Simulation summary

GGA-PBEsol gives C solute at the Σ13(320)[001] symmetric tilt grain boundary of fcc Cu (solute concentration per unit boundary area: 1.45 nm⁻²) (remark: the same calculation in r2SCAN missed its lab check) an energy change on moving the solute from its most stable bulk Cu site to the most stable segregation site (negative if bound) of -0.71 eV.